Simulation summary

We ran DFT-r2SCAN on rhombohedral potassium sodium iridium oxide K₃NaIrO₆ (R3̄c) and found that its size of the spin moment per iridium atom with spin-orbit interaction included is 0.27 Bohr magnetons.
We ran DFT-r2SCAN on monoclinic potassium barium plutonium oxide K₂BaPuO₄ (P2/m) and found that its size of the spin moment per plutonium atom with spin-orbit interaction included is 3.35 Bohr magnetons.
We ran DFT-r2SCAN on orthorhombic intermetallic EuMgPb (Pnma) and found that its size of the spin moment per europium atom with spin-orbit interaction included is 6.89 Bohr magnetons and its total spin magnetic moment with spin-orbit coupling is 7.03 μB per formula unit.
When tetragonal silver bismuth oxide AgBi₂O₄ (P4/ncc) is calculated with DFT-r2SCAN, the size of the spin moment per silver atom with spin-orbit interaction included is 0.39 Bohr magnetons.
When monoclinic bismuth nickel sulfide Bi₄NiS₇ (C2/m) is calculated with DFT-r2SCAN, the size of the spin moment per nickel atom with spin-orbit interaction included is 1.42 Bohr magnetons.
When HfNiRhGa (F-43m) is calculated with DFT-r2SCAN, the size of the spin moment per nickel atom with spin-orbit interaction included is 0.39 Bohr magnetons.
We ran r2SCAN+U+rVV10 on monoclinic barium iron iodide BaFe₂I₈ (C2/m) and found that its size of the spin moment per iron atom with spin-orbit interaction included is 3.80 Bohr magnetons.
When CsNpNbO6 (Imma) is calculated with DFT-r2SCAN, the size of the spin moment per neptunium atom with spin-orbit interaction included is 0.94 Bohr magnetons.
When triclinic thallium palladium fluoride TlPdF₆ (P1̄) is calculated with DFT-r2SCAN, the size of the spin moment per palladium atom with spin-orbit interaction included is 0.60 Bohr magnetons.
We ran DFT-r2SCAN on Mn4SbAs3 (P-6m2) and found that its size of the spin moment per manganese atom with spin-orbit interaction included is 3.78 Bohr magnetons, its size of the spin moment per antimony atom with spin-orbit interaction included is 0.17 Bohr magnetons, its size of the spin moment per arsenic atom with spin-orbit interaction included is 0.17 Bohr magnetons and its total spin magnetic moment with spin-orbit coupling is 14.80 μB per formula unit.
We ran r2SCAN+rVV10 on tetragonal strontium scandium antimonide SrScSb (I4/mmm) and found that its size of the spin moment per scandium atom with spin-orbit interaction included is 0.53 Bohr magnetons and its total spin magnetic moment with spin-orbit coupling is 0.87 μB per formula unit.
When monoclinic manganese iridium telluride MnIr₂Te₆ (C2/m) is calculated with DFT-r2SCAN, the size of the spin moment per manganese atom with spin-orbit interaction included is 3.71 Bohr magnetons and the total spin magnetic moment with spin-orbit coupling is 3.08 μB per formula unit.
We ran DFT-r2SCAN on trigonal potassium osmium fluoride K₂OsF₆ (P3̄m1) and found that its size of the spin moment per osmium atom with spin-orbit interaction included is 0.93 Bohr magnetons.
We ran r2SCAN+U on orthorhombic barium plutonium oxide Ba₂Pu₂O₇ (Imma) and found that its size of the spin moment per plutonium atom with spin-orbit interaction included is 2.58 Bohr magnetons and its total spin magnetic moment with spin-orbit coupling is 5.70 μB per formula unit.
We ran DFT-r2SCAN on cubic barium lead plutonium oxide Ba₂PbPuO₆ (Fm3̄m) and found that its size of the spin moment per plutonium atom with spin-orbit interaction included is 3.28 Bohr magnetons.
We ran DFT-r2SCAN on tetragonal vanadium molybdenum antimonide V₄MoSb₄ (I4/m) and found that its size of the spin moment per vanadium atom with spin-orbit interaction included is 1.42 Bohr magnetons and its size of the spin moment per molybdenum atom with spin-orbit interaction included is 0.68 Bohr magnetons.